Computed values

LDA predicts that La2GaTe in Cmcm, #63 has an average DOS within approximately ±0.2 eV of the Fermi level of 0.807 states/eV per atom.

LDA gives Ga in R-3m an average DOS within approximately ±0.2 eV of the Fermi level of 0.433 states/eV per atom.

OFR2 gives MgPd5Al4 in P4/mmm, #123 (-1% isotropic strain within the (100) plane) an average DOS within approximately ±0.2 eV of the Fermi level of 0.339 states/eV per atom and an average of the two in-plane principal stresses (tension taken as positive) of -1.372 GPa.

WC gives Co2ZrSi2 in I4/mmm, #139 an average DOS within approximately ±0.2 eV of the Fermi level of 0.524 states/eV per atom.

HSE06 predicts that Zn8AlGa in C2/m (-1.5% biaxial strain in the (001) plane) (remark: doubtful: it relaxed to a cell whose proportions differ from the given one's by over 8%) has an average DOS within approximately ±0.2 eV of the Fermi level of 0.257 states/eV per atom, a strain-induced change in total energy of 2.472 meV atom⁻¹ and an average of the two in-plane principal stresses (tension taken as positive) of -1.290 GPa.

LAK gives V3B4 in Immm (+4.5% shear strain between [001] and [010]) an average DOS within approximately ±0.2 eV of the Fermi level of 0.378 states/eV per atom.

mBEEF predicts that GaB4AsSb4 in Cm (-3.6% biaxial strain in the (001) plane) has an average DOS within approximately ±0.2 eV of the Fermi level of 0.081 states/eV per atom.

OFR2 gives Nb5VCoCu in Pmm2, #25 an average DOS within approximately ±0.2 eV of the Fermi level of 1.005 states/eV per atom.